Calculated properties

When interstitial O in SrY2Si3O10 [P-1] (in the growth that favours it most) is calculated with r2SCAN with HSE06 band edges (remark: further charges may be stable), the E_form at the VBM (q = +1) is 1.64 eV, the E_form at the VBM (q = 0) is 2.92 eV, the E_form at the VBM (q = -1) is 5.71 eV and the E_form at the VBM (q = -2) is 8.54 eV.